Simulation summary

| crystal | symmetry | system | functional | remark | WF [eV] |
|---|---|---|---|---|---|
| TiMoSe4 | - | As_{Se} defect (next to 1 Mo and 2 Ti) in a sheet, As doping level: 4.17% | r²SCAN | - | 5.69 |
| TiRu2Al | P4/mmm | (1 1 0) surface plane, slab thickness = 6.4 Å | r²SCAN | - | 4.63 |
| InSn3 | - | slab cut parallel to the (0001) plane, thickness ~11 Å, Ga replacing the outermost In atoms | HSE | - | 4.14 |
| AgBrCl | - | neutral Va_{Br} defect in a sheet, cell size N_atoms = 36 | DFT-LDA | - | 6.63 |
| La5FeAg2 | Pbam | (010) surface, 12.2 Å film | AM05 | - | 2.30 |
| Hf2CSb | P63/mmc | (11-20) surface plane, slab thickness = 8.4 Å | r²SCAN | - | 4.07 |
| LaNi2Zn5 | - | slab cut parallel to the (010) plane, approximately 7 Å thick, indexed in the ordered unit cell, with Cd on the outermost Zn sites | r²SCAN | - | 3.69 |
| RhPtCu4 | P4/mmm | (101) surface, 10.5 Å film | r²SCAN | - | 4.74 |
| Zr4RuRh | P4/mmm | (101) surface, 9.4 Å film | r²SCAN | - | 2.99 |
| HfPtNiZn | I-4m2 | (1 0 0) surface plane, slab thickness = 9.9 Å | HSE | - | 4.30 |
| VAu3 | P4/nmm | (1 0 0) surface plane, slab thickness = 9.3 Å | HSE | - | 4.65 |
| Zr2TaGe2 | P4/mbm | (1 0 0) surface plane, slab thickness = 6.9 Å | MS-PBEl | - | 3.62 |
| Ti3Pd2 | P4/mmm | (1 0 1) surface plane, slab thickness = 11.2 Å | rMS-RPBEl | doubtful | 3.92 |
| V3W3Cr2 | Immm | (0 1 0) surface plane, slab thickness = 4.3 Å | r²SCAN | - | 4.72 |
| Sc3PtZn3Si2 | P-62m | (10-10) surface, 22.5 Å film | GGA-PBEsol | - | 3.40 |
| Hf5Fe4Al | P4/mmm | (1 0 1) surface plane, slab thickness = 12.2 Å | HSE | doubtful | 3.88 |
| CaMgIn | P4/nmm | (1 0 0) surface plane, slab thickness = 8.9 Å | HSE | - | 3.21 |
| SrCaAu2Ga2 | P-3m1 | (11-20) surface plane, slab thickness = 6.8 Å | r²SCAN | - | 3.41 |
| BaVAs2O8 | C2/m | (1 0 0) surface plane, slab thickness = 12.3 Å | HSE12s | doubtful: this k-mesh is coarse for a metal | 6.55 |
| Ti2ZnAl3 | Cmmm | (1 0 0) surface plane, slab thickness = 3.8 Å | HSE12s | - | 4.13 |
| Nb6Mo5Co | Immm | (0 0 1) surface plane, slab thickness = 13.5 Å | HSE | - | 4.66 |
| Y4AuAl3 | P4/mmm | (1 1 0) surface plane, slab thickness = 7.6 Å | r²SCAN | - | 3.65 |
| SnTiNb2S8 | Cm | sheet, 1 layer | rVV10 | - | 5.87 |
| RhPt2Zn | I4/mmm | (1 0 0) surface plane, slab thickness = 7.7 Å | HSE | doubtful | 5.08 |
| La4SnSe3 | I4/mmm | (1 0 0) surface plane, slab thickness = 6.1 Å | HSE | - | 2.88 |
| Ta5Pd | Cmmm | (010) surface, 20.2 Å film | optB88-vdW | - | 4.32 |
| Zr2Ni4ZnAl | P-3m1 | (10-10) surface plane, slab thickness = 10.5 Å | HISS | - | 3.65 |
| Nb2Sn | I4/mmm | (0 0 1) surface plane, slab thickness = 18.1 Å | GGA-PBEsol | - | 3.83 |
| Sn4PSe3 | I4/mmm | (100) surface, 5.8 Å film | HISS | - | 4.73 |
| NbRu5 | Cmmm | (1 0 0) surface plane, slab thickness = 7.6 Å | r²SCAN | - | 4.54 |
| iron | - | slab cut parallel to the (0001) plane, around 8 Å in thickness | AM05 | - | 4.95 |
| CoPdNi3 | Cm | (010) surface, 6.4 Å film | GGA-PBEsol | - | 4.62 |